Computed values

(Mg, O)-codoped rock-salt AlN with 4.17% of the cations replaced by Mg and 4.17% of the anions by O, fully relaxed Al$_{46}$Mg$_{2}$N$_{46}$O$_{2}$ supercell, one special quasi-random structure; PBEsol (remark: the same calculation in r2SCAN+rVV10 missed its lab check); ΔE relative to wurtzite: 188.1 meV per formula unit
the reaction Ta(C2H4)Cl4* → TaCl4* + C2H4* on Al-terminated Al3Ta(110); harmonic transition-state theory on optB88-vdW//rev-vdW-DF2 (remark: the same calculation in rev-vdW-DF2 missed its lab check on barriers); log₁₀ of the forward rate constant k$_{f}$ (s⁻¹) at 200 °C: 6.2; log₁₀ of the forward rate constant k$_{f}$ (s⁻¹) at 300 °C: 7.5; log₁₀ of the forward rate constant k$_{f}$ (s⁻¹) at 400 °C: 8.5
AlN (space group No. 186), ordered alloy formed by replacing 1 out of every 6 Al atoms with Y, B4 parent lattice, cell formula Al$_{5}$YN$_{6}$, cell symmetry P31m, total charge 0, tensile axis [0001], uniaxial stress conditions; r2SCAN; strain energy at 1% tensile strain: 1.0 meV/atom; strain energy at 2.5% tensile strain: 6.4 meV/atom; strain energy at 5% tensile strain: 25.4 meV/atom; strain energy at 7.5% tensile strain: 56.5 meV/atom; strain energy at 10% tensile strain: 98.3 meV/atom; strain energy at 12.5% tensile strain: 148.9 meV/atom
GaN, platinum-on-gallium substitution (Pt$_{\mathrm{Ga}}$); r2SCAN with HSE06 band edges (remark: spin-orbit coupling matters here, and is left out; less sure for a partly filled d or f shell; the host's gap may be too narrow); charge-state transition level (2+/+) referenced to the VBM: 0.66 eV; charge-state transition level (2+/+) under the CBM: 2.55 eV; charge-state transition level (+/0) referenced to the VBM: 1.15 eV; donor ionization energy (+/0): 2.06 eV; acceptor ionization energy (0/-): 2.46 eV; charge-state transition level (0/-) under the CBM: 0.75 eV
gas-phase abstraction Ru(EtCp)2 + OH → Ru(cyclo[C(CH2CH2)CHCHCHCH])(EtCp) + H2O; transition-state theory with Eckart tunneling on PBE0-D3(BJ)//ωB97X-D3(BJ) (remark: not checked against measurements); log10 rate constant (cm3 molecule-1 s-1, 100 °C, high-P limit): -11.0; log10 rate constant (cm3 molecule-1 s-1, 200 °C, high-P limit): -11.4; log10 rate constant (cm3 molecule-1 s-1, 300 °C, high-P limit): -11.7; log10 rate constant (cm3 molecule-1 s-1, 400 °C, high-P limit): -11.9
BO(a) → B(a) + O(a) dissociation step on the Al/Co-terminated CoAl(110) facet; optB88-vdW//rev-vdW-DF2 (remark: the same calculation in rev-vdW-DF2 missed its lab check); activation energy (E$_{a}$) relative to the adsorbed reactant state: 1.45 eV
Al$_{3}$Ti (space group No. 139), bound F–vacancy pair, with the vacancy on the Al site,, lowest-energy Al site, F coordinated by 2 Ti and 2 Al; r2SCAN; Bader charge on F: -0.84 e; F Bader volume: 11.2 Å3
a-Si$_{3}$N$_{4}$ with 4.3 NH$_{2}$/nm² and 4.3 NH/nm², reaction [C5H9O2]* + HfCl4 → Cl* + [C5H9O2]HfCl3 at a full inhibitor layer of pivalic acid (bound by tBuCOOH + NH2* → C5H9O2* + NH3; 3.4 per nm²), cell footprint 1.16 nm², gas pressure set to 10 Pa; transition-state theory on optB88-vdW//r2SCAN+rVV10 (remark: not checked against measurements; from a constrained structure, not a true saddle; its edge-sharing tetrahedra may be unusually reactive; one patch of a glass that a learned potential made; the slab has a lower form; with estimated vibrations); log10 of the first-order rate constant for reaction of the adsorbed species, in s⁻¹, at 250 °C: -24.8
clean amorphous HfO$_{2}$ surface, reaction Hf(tfac)* + Htfac(g) → Hf(tfac)2* + H* (on O) (tfac = trifluoroacetylacetonate) at a top Hf atom (originally bonded to 5 O), simulation cell with a 1.19 nm² cross-section parallel to the surface; HSE06-D3(BJ)//r2SCAN+rVV10 (remark: not checked against measurements; a state may be metastable; crowded by its periodic images; one patch of a glass that a learned potential made); ΔE$_{uptake}$ of the ligand: -1.79 eV
thermal ALD of RuAl on Al-terminated RuAl(100) from Ru(Me-amd)2(CO)2, then AlH3(N(CH3)3), doses: 10 Pa for 2 s then 100 Pa for 10 s, with 5 s purges, Me-amd: N,N'-dimethylacetamidinate; a mean-field microkinetic model on optB88-vdW//rev-vdW-DF2 (worse than guessing on published processes) (remark: this model missed its lab check; depends on steps whose barriers are unknown; growth from the precursor alone may be false; the precursor already loosens a ligand as it lands; the model has no sink for the precursor's carbon, so any that stays limits growth; some by-products' volatility is assumed; unlimited, CVD-like growth from an endless supply of gas, off the film's composition, with solid C favoured; the co-reactant alone keeps depositing its own metal); net Al GPC at 400 °C: 66000 atoms/nm²; net Ru GPC at 400 °C: 0.50 atoms/nm²
the reaction MoO2(C2H5)F* → MoO2(C2H4)F* + H* on Mo(110); optB88-vdW//rev-vdW-DF2 (remark: the same calculation in rev-vdW-DF2 missed its lab check); activation energy (E$_{a}$) relative to the adsorbed reactant state: 0.58 eV
elementary step SiClI$_{3}$* → SiI$_{3}$* + Cl* at the Ni/Si-terminated (111) surface of NiSi; harmonic transition-state theory on rev-vdW-DF2 (remark: this method missed its lab check on barriers; the path may rise further; a lower path, on which other bonds change too, may exist; only an estimate, as no saddle converged); log₁₀ of the forward rate constant k$_{f}$ (s⁻¹) at 200 °C: 8.8; log₁₀ of the forward rate constant k$_{f}$ (s⁻¹) at 300 °C: 9.5; log₁₀ of the forward rate constant k$_{f}$ (s⁻¹) at 400 °C: 9.9; log10 of the backward rate constant in site⁻¹ s⁻¹ at 300 °C and unit coverages: -6.4; log10 of the reaction probability per incident gas molecule at 300 °C: -1.7
polar orthorhombic HfO$_{2}$ (space group Pca2_1) with 6.25% of the cations replaced by Y and 6.25% by Ta, (001) film, 0% epitaxial strain, one Hf$_{28}$Y$_{2}$Ta$_{2}$O$_{64}$ SQS supercell; r2SCAN (remark: not checked against measurements); direction-averaged clamped-strain static permittivity: 22.4; static dielectric constant normal to the film at fixed strain: 22.8; average high-frequency dielectric constant ε$_{∞}$: 4.73; ε$_{11}$^S (static, a = long axis): 19.8; ε$_{22}$^S (static): 24.7; static dielectric constant along the polar c axis at fixed strain: 22.8
amorphous In-Ga-Zn oxide (In:Ga:Zn = 1:3:2), O atom (bonded to 1 In, 1 Ga and 2 Zn; 2.96 Å from the defect) at interstitial H (charge +1; as a hydroxyl; nearest metals Zn at 2.5 Å, In at 2.7 Å, Zn at 2.8 Å, Ga at 3.0 Å and Zn at 3.0 Å); r2SCAN (remark: such values missed their lab check; a learned potential made the glass); ¹⁷O quadrupolar coupling constant C_Q: -4.42 MHz; asymmetry η$_{Q}$ of the quadrupole coupling tensor: 0.63
AlMe2Cl adsorbed on bare hexagonal La2O3(0001), 0.83 intact molecules per nm²; rev-vdW-DF2//r2SCAN+rVV10 (remark: not checked against measurements; counts from the monomer, though the vapour can be largely dimers); adsorption energy E$_{ads}$ (negative = exothermic): -2.46 eV
reaction AlCpCl2* → AlCpCl* + Cl* on Al/Sc-terminated Al3Sc(111); RPBE//rev-vdW-DF2; activation energy (E$_{a}$) relative to the adsorbed reactant state: 0.14 eV; apparent activation energy relative to the gas-phase reactant: -0.42 eV